DFT results

Zn3Pd3Si (R-3m) was studied in r2SCAN meta-GGA, where its unscreened plasma energy of free electrons equals 5.79 eV, its least unscreened plasma energy over polarisations equals 5.66 eV, its lowest plasmon equals 13.22 eV, its plasmonic quality −ε1/ε2 at 633 nm equals 1.3, its sunlight absorbed by an opaque piece equals 28 % and its daylight through a 10 nm film equals 43 %.

CaSnSe2F (P4/nmm) was studied in r²SCAN+rVV10, where its unscreened plasma energy of free electrons equals 4.15 eV, its least unscreened plasma energy over polarisations equals 0.13 eV, its lowest plasmon equals 3.55 eV, its interband onset equals 1.43 eV, its width of clear window above plasmon equals 0.00 eV and its sunlight absorbed by an opaque piece equals 60 %.

Pt2Pd4B (Fddd) was studied in r2SCAN meta-GGA, where its unscreened plasma energy of free electrons equals 5.29 eV, its least unscreened plasma energy over polarisations equals 5.20 eV, its lowest plasmon equals 23.81 eV, its plasmonic quality −ε1/ε2 at 633 nm equals 0.59, its sunlight absorbed by an opaque piece equals 32 % and its daylight through a 10 nm film equals 25 %.

Within r2SCAN meta-GGA, Cu9Ni3Y (C2/m) is found to have a unscreened plasma energy of free electrons of 4.30 eV, a least unscreened plasma energy over polarisations of 4.16 eV, a plasmonic quality −ε1/ε2 at 633 nm of 0.36, a sunlight absorbed by an opaque piece of 33 %, a daylight through a 10 nm film of 23 % and a width of hyperbolic range of 0.00 eV.

Within r2SCAN meta-GGA, Al5PdRhCa (Imm2) is found to have a unscreened plasma energy of free electrons of 4.95 eV, a least unscreened plasma energy over polarisations of 4.23 eV, a lowest plasmon of 15.10 eV, a plasmonic quality −ε1/ε2 at 633 nm of 0.46, a sunlight absorbed by an opaque piece of 34 % and a daylight through a 10 nm film of 31 %.

Y2Pd3AgAl4 (P-4m2) was studied in r2SCAN meta-GGA, where its unscreened plasma energy of free electrons equals 5.18 eV, its least unscreened plasma energy over polarisations equals 4.03 eV, its lowest plasmon equals 12.80 eV, its plasmonic quality −ε1/ε2 at 633 nm equals 1.3, its sunlight absorbed by an opaque piece equals 30 % and its daylight through a 10 nm film equals 45 %.

Ga5Ag2 (C2/m) was studied in r2SCAN meta-GGA, where its unscreened plasma energy of free electrons equals 7.75 eV, its least unscreened plasma energy over polarisations equals 7.38 eV, its lowest plasmon equals 13.08 eV, its plasmonic quality −ε1/ε2 at 633 nm equals 1.0, its sunlight absorbed by an opaque piece equals 19 % and its daylight through a 10 nm film equals 13 %.

Within r2SCAN meta-GGA, Sn3IrCa (I4mm) is found to have a unscreened plasma energy of free electrons of 3.77 eV, a least unscreened plasma energy over polarisations of 3.35 eV, a lowest plasmon of 13.72 eV, a plasmonic quality −ε1/ε2 at 633 nm of 0.01, a sunlight absorbed by an opaque piece of 41 % and a daylight through a 10 nm film of 23 %.

Au2Sb3 (R-3m) was studied in r2SCAN meta-GGA, where its unscreened plasma energy of free electrons equals 8.80 eV, its least unscreened plasma energy over polarisations equals 8.64 eV, its lowest plasmon equals 10.46 eV, its plasmonic quality −ε1/ε2 at 633 nm equals 1.3, its sunlight absorbed by an opaque piece equals 14 % and its daylight through a 10 nm film equals 13 %.

Ni2HfScSb2 (I-42d) was studied in r2SCAN meta-GGA, where its unscreened plasma energy of free electrons equals 3.67 eV, its least unscreened plasma energy over polarisations equals 3.48 eV, its lowest plasmon equals 0.91 eV, its width of clear window above plasmon equals 0.16 eV, its sunlight absorbed by an opaque piece equals 58 % and its daylight through a 10 nm film equals 28 %.

Within r2SCAN meta-GGA, Al5Pd4Ru (P4/mmm) is found to have a unscreened plasma energy of free electrons of 6.03 eV, a least unscreened plasma energy over polarisations of 4.61 eV, a lowest plasmon of 18.70 eV, a plasmonic quality −ε1/ε2 at 633 nm of 1.0, a sunlight absorbed by an opaque piece of 34 % and a daylight through a 10 nm film of 51 %.

NiTiGe2 (P4/nmm) was studied in r2SCAN meta-GGA, where its unscreened plasma energy of free electrons equals 3.84 eV, its least unscreened plasma energy over polarisations equals 3.29 eV, its lowest plasmon equals 18.25 eV, its sunlight absorbed by an opaque piece equals 41 %, its daylight through a 10 nm film equals 17 % and its width of hyperbolic range equals 0.00 eV.